Computed values

Formula  Theory  Remark  Energy of the segregated solute minus that at its most stable site in bulk Cu [eV]
C diffusion along the Σ13 (431)[-111] symmetric tilt grain boundary in fcc Cu  PBEsol  the same calculation in r2SCAN missed its lab check  -0.90